Simulation summary

1. gas-phase reaction TaCl5(SMe2) → TaCl5 + Me2S: a collision-limit estimate on CCSD(T)//PBE0-D3(BJ) (remark: not checked against measurements) upper bound on log10(k∞/s⁻¹) at 200 °C 8.2, upper bound on log10(k∞/s⁻¹) at 300 °C 9.9, upper bound on log10(k∞/s⁻¹) at 400 °C 11.1
2. the gas-phase reaction BMe2(Me-amd) → BMe2 + Me-amd, Me-amd: N,N'-dimethylacetamidinato: a collision-limit estimate on ωB97M-V//PBE0-D3(BJ) (remark: not checked against measurements) upper bound on log10(k∞/s⁻¹) at 200 °C -35.0, upper bound on log10(k∞/s⁻¹) at 300 °C -25.4, upper bound on log10(k∞/s⁻¹) at 400 °C -18.6
3. gas-phase reaction Mo(NEtMe)6 → Mo(NEtMe)5 + NEtMe: a collision-limit estimate on r²SCAN-D4//PBE0-D3(BJ) (remark: not checked against measurements; the functionals disagree widely) upper bound on log10(k∞/s⁻¹) at 200 °C 5.8, upper bound on log10(k∞/s⁻¹) at 300 °C 8.7, upper bound on log10(k∞/s⁻¹) at 400 °C 10.6
4. gas-phase reaction BH(NMe2)2 → BH(NMe2) + NMe2: a collision-limit estimate on CCSD(T)//PBE0-D3(BJ) (remark: not checked against measurements) upper bound on log10(k∞/s⁻¹) at 200 °C -31.7, upper bound on log10(k∞/s⁻¹) at 300 °C -22.7, upper bound on log10(k∞/s⁻¹) at 400 °C -16.3
5. gas-phase reaction Ca(OMe)2 → Ca(OMe) + OMe: a collision-limit estimate on ωB97M-V//PBE0-D3(BJ) (remark: not checked against measurements) upper bound on log10(k∞/s⁻¹) at 200 °C -26.5, upper bound on log10(k∞/s⁻¹) at 300 °C -18.8, upper bound on log10(k∞/s⁻¹) at 400 °C -13.4
6. the gas-phase reaction Co(allyl)(CO)3 → Co(CO)3 + allyl: a collision-limit estimate on CCSD(T)//PBE0-D3(BJ) (remark: not checked against measurements; a large T1 diagnostic; the program warned about an electronic state) upper bound on log10(k∞/s⁻¹) at 200 °C -10.8, upper bound on log10(k∞/s⁻¹) at 300 °C -5.4, upper bound on log10(k∞/s⁻¹) at 400 °C -1.6
7. the gas-phase reaction SeH(OtBu) → SeH + OtBu: a collision-limit estimate on ωB97M-V//PBE0-D3(BJ) (remark: not checked against measurements) upper bound on log10(k∞/s⁻¹) at 200 °C -5.7, upper bound on log10(k∞/s⁻¹) at 300 °C -1.7, upper bound on log10(k∞/s⁻¹) at 400 °C 1.2
8. gas-phase reaction GaMe3(NH2Me) → GaMe3 + MeNH2: a collision-limit estimate on ωB97M-V//PBE0-D3(BJ) (remark: not checked against measurements) upper bound on log10(k∞/s⁻¹) at 200 °C 9.6, upper bound on log10(k∞/s⁻¹) at 300 °C 11.0, upper bound on log10(k∞/s⁻¹) at 400 °C 12.0
9. gas-phase reaction GaMe2(NiPr2) → GaMe2 + NiPr2: a collision-limit estimate on r²SCAN-D4//PBE0-D3(BJ) (remark: not checked against measurements) upper bound on log10(k∞/s⁻¹) at 200 °C -13.1, upper bound on log10(k∞/s⁻¹) at 300 °C -7.3, upper bound on log10(k∞/s⁻¹) at 400 °C -3.3
10. gas-phase reaction Ti(MeCp)(OEt)3 → Ti(MeCp)(OEt)2 + OEt: a collision-limit estimate on CCSD(T)//PBE0-D3(BJ) (remark: not checked against measurements) upper bound on log10(k∞/s⁻¹) at 200 °C -20.6, upper bound on log10(k∞/s⁻¹) at 300 °C -13.3, upper bound on log10(k∞/s⁻¹) at 400 °C -8.2
11. gas-phase reaction Bi(NHMe)3 → Bi(NHMe)2 + NHMe: a collision-limit estimate on CCSD(T)//PBE0-D3(BJ) (remark: not checked against measurements) upper bound on log10(k∞/s⁻¹) at 200 °C -4.9, upper bound on log10(k∞/s⁻¹) at 300 °C -0.7, upper bound on log10(k∞/s⁻¹) at 400 °C 2.3
12. the gas-phase reaction [Ag(NEt2)]2 → 2 Ag(NEt2): a collision-limit estimate on r²SCAN-D4//PBE0-D3(BJ) (remark: not checked against measurements) upper bound on log10(k∞/s⁻¹) at 200 °C -1.0, upper bound on log10(k∞/s⁻¹) at 300 °C 2.7, upper bound on log10(k∞/s⁻¹) at 400 °C 5.4
13. the gas-phase reaction ZnCl(hmds) → ZnCl + hmds, hmds: bis(trimethylsilyl)amido: a collision-limit estimate on CCSD(T)//PBE0-D3(BJ) (remark: not checked against measurements) upper bound on log10(k∞/s⁻¹) at 200 °C -25.9, upper bound on log10(k∞/s⁻¹) at 300 °C -18.0, upper bound on log10(k∞/s⁻¹) at 400 °C -12.4
14. gas-phase reaction SiMe3(OEt) → SiMe3 + OEt: a collision-limit estimate on r²SCAN-D4//PBE0-D3(BJ) (remark: not checked against measurements) upper bound on log10(k∞/s⁻¹) at 200 °C -30.6, upper bound on log10(k∞/s⁻¹) at 300 °C -21.8, upper bound on log10(k∞/s⁻¹) at 400 °C -15.6
15. gas-phase reaction MoO3 → MoO2 + O: a collision-limit estimate on ωB97M-V//PBE0-D3(BJ) (remark: not checked against measurements) upper bound on log10(k∞/s⁻¹) at 200 °C -43.4, upper bound on log10(k∞/s⁻¹) at 300 °C -32.7, upper bound on log10(k∞/s⁻¹) at 400 °C -25.2
16. gas-phase reaction Ga(NH2)(NMe2)2 → Ga(NMe2)2 + NH2: a collision-limit estimate on ωB97M-V//PBE0-D3(BJ) (remark: not checked against measurements) upper bound on log10(k∞/s⁻¹) at 200 °C -22.4, upper bound on log10(k∞/s⁻¹) at 300 °C -15.3, upper bound on log10(k∞/s⁻¹) at 400 °C -10.3
17. the gas-phase reaction Ga(tfac)3 → Ga(tfac)2 + tfac, tfac: trifluoroacetylacetonato: a collision-limit estimate on r²SCAN-D4//PBE0-D3(BJ) (remark: not checked against measurements) upper bound on log10(k∞/s⁻¹) at 200 °C -20.2, upper bound on log10(k∞/s⁻¹) at 300 °C -12.9, upper bound on log10(k∞/s⁻¹) at 400 °C -7.8
18. gas-phase reaction ZrEtCl3 → ZrEtCl2 + Cl: a collision-limit estimate on ωB97M(2)//PBE0-D3(BJ) (remark: not checked against measurements) upper bound on log10(k∞/s⁻¹) at 200 °C -37.8, upper bound on log10(k∞/s⁻¹) at 300 °C -28.3, upper bound on log10(k∞/s⁻¹) at 400 °C -21.6
19. the gas-phase reaction NbBr4 → NbBr3 + Br: a collision-limit estimate on ωB97M(2)//PBE0-D3(BJ) (remark: not checked against measurements) upper bound on log10(k∞/s⁻¹) at 200 °C -20.2, upper bound on log10(k∞/s⁻¹) at 300 °C -13.6, upper bound on log10(k∞/s⁻¹) at 400 °C -9.0
20. gas-phase reaction Sc(mmp)3 → Sc(mmp)2 + mmp, mmp: 1-methoxy-2-methyl-2-propoxo: a collision-limit estimate on PBE0-D3(BJ) (remark: not checked against measurements) upper bound on log10(k∞/s⁻¹) at 200 °C -35.3, upper bound on log10(k∞/s⁻¹) at 300 °C -25.3, upper bound on log10(k∞/s⁻¹) at 400 °C -18.3
21. the gas-phase reaction TaCl(OH)4 → TaCl(OH)3 + OH: a collision-limit estimate on CCSD(T)//PBE0-D3(BJ) (remark: not checked against measurements) upper bound on log10(k∞/s⁻¹) at 200 °C -32.6, upper bound on log10(k∞/s⁻¹) at 300 °C -23.5, upper bound on log10(k∞/s⁻¹) at 400 °C -17.1
22. the gas-phase reaction SiF3(OPh) → SiF3 + OPh: a collision-limit estimate on ωB97M(2)//PBE0-D3(BJ) (remark: not checked against measurements) upper bound on log10(k∞/s⁻¹) at 200 °C -29.9, upper bound on log10(k∞/s⁻¹) at 300 °C -21.3, upper bound on log10(k∞/s⁻¹) at 400 °C -15.2
23. gas-phase reaction ZrH(NMe2)3 → ZrH(NMe2)2 + NMe2: a collision-limit estimate on ωB97M-V//PBE0-D3(BJ) (remark: not checked against measurements) upper bound on log10(k∞/s⁻¹) at 200 °C -22.4, upper bound on log10(k∞/s⁻¹) at 300 °C -15.0, upper bound on log10(k∞/s⁻¹) at 400 °C -9.9
24. gas-phase reaction GeCl2(py) → GeCl2 + pyridine, py: pyridine: a collision-limit estimate on ωB97M(2)//PBE0-D3(BJ) (remark: not checked against measurements) upper bound on log10(k∞/s⁻¹) at 200 °C 7.5, upper bound on log10(k∞/s⁻¹) at 300 °C 9.3, upper bound on log10(k∞/s⁻¹) at 400 °C 10.7